Task: estimate the r²SCAN result for tetragonal Pd3InAl2 (space group P4/mmm).
Answer: magnitude of CQ(Al) 2.11 MHz and highest NQR transition frequency for Al 0.634 MHz

Task: estimate the r²SCAN result for orthorhombic CsCuScS3 (space group Cmcm).
Answer: magnitude of CQ(Cu) 23.0 MHz, highest NQR transition frequency for Cu 12.0 MHz, Vzz(Sc) 1.79 ×10²¹ V/m², EFG asymmetry parameter η at the Sc site 0.39, magnitude of CQ(Sc) 9.52 MHz and highest NQR transition frequency for Sc 2.01 MHz